{"formula": "Au4Ag", "sg": "I4/mmm", "xc": "EAM (force field)", "shear modulus (Hill average) [GPa]": 29.82, "Young's modulus (Hill average) [GPa]": 83.88, "elastic constant C11 [GPa]": 203.3, "elastic constant C12 [GPa]": 110.2, "elastic constant C13 [GPa]": 137.6, "elastic constant C33 [GPa]": 166.9}
{"formula": "trigonal Ba₂H₂S", "sg": "P3̄m1", "xc": "SevenNet-0 (machine-learned potential)", "shear modulus (Hill average) [GPa]": 13.68, "Young's modulus (Hill average) [GPa]": 35.36, "elastic constant C11 [GPa]": 42.74, "elastic constant C12 [GPa]": 16.15, "elastic constant C13 [GPa]": 22.43, "elastic constant C33 [GPa]": 50.57}
{"formula": "orthorhombic OTe₂Zn₃", "sg": "Cmc2₁", "xc": "PET-MAD-S 1.6 (machine-learned potential)", "shear modulus (Hill average) [GPa]": 31.32, "Young's modulus (Hill average) [GPa]": 81.78, "highest zone-centre vibration of the computed cell [cm⁻¹]": 442.6, "energy of mixing from ZnO and ZnTe in the P63mc structure [meV/atom]": 128.4, "Poisson's ratio (Hill average)": 0.306, "longitudinal speed of sound in a polycrystal [km/s]": 4.297}
{"formula": "tetragonal Ge₂Ni₂PtRh", "sg": "P4mm", "xc": "PET-OMat-S (machine-learned potential)", "shear modulus (Hill average) [GPa]": 58.69, "Young's modulus (Hill average) [GPa]": 159.4, "elastic constant C11 [GPa]": 228.0, "elastic constant C12 [GPa]": 165.7, "elastic constant C13 [GPa]": 147.8, "elastic constant C33 [GPa]": 320.9}